Computed values

[AM05] HgZn3S4 in R3m: effective mass of electrons = 0.15 m0